Computed values

We ran HSE06 on RbKNb$_2$O$_6$ in Amm2, orthorhombic and found that its mean atomic volume is 13 Å³ per atom.